Calculated properties

At the PET-OMat-S+D3(BJ) (machine-learned potential) level, a neutral vacant antimony site (VSb) in Al₅P₄Sb (space group I4̄) (40-atom supercell, elemental reference states) shows an E_form of 3.28 eV.